{"compound": "CaLaPd4Ge2", "space_group": "P-6m2", "method": "HISS", "electronic DOS in a window of about ±0.4 eV centered on the Fermi energy [states/eV per atom]": 0.438}
{"compound": "MgLaSn2", "space_group": "I-42m", "system": "Zn substituting for Mg, 1 in 8", "method": "BLYP", "electronic DOS in a window of about ±0.4 eV centered on the Fermi energy [states/eV per atom]": 0.339}